Simulation summary

We ran MS-B86bl on Hf2CuC (P63/mmc) and found that its ΔHf is -0.46 eV atom⁻¹.

We ran MS-B86bl on MgIrAgIn (F-43m) and found that its ΔHf is -0.18 eV atom⁻¹.